HSE06 on r2SCAN geometries predicts that an O atom (bonded to 3 In and 1 Zn; 3.20 Å from the defect) at an O vacancy (charge +2; the missing O was bonded to 1 In, 1 Ga and 1 Zn; nearest metals In at 1.7 Å, Zn at 2.1 Å, Zn at 3.0 Å, Ga at 3.1 Å and Ga at 3.4 Å) in glassy InGaZnO4 (remark: such values missed their lab check; a learned potential made the glass; includes a lasting rearrangement of the glass) has a ¹⁷O C_Q of -2.00 MHz.